First-principles data

Al5TaTi2 in P4/mmm by PET-OMAD-S (machine-learned potential) → lowest zone-centre optic mode frequency (negative when imaginary) 134.1 1/cm
HfTaN in P4/nmm by PBEsol → lowest zone-centre optic mode frequency (negative when imaginary) 82.33 1/cm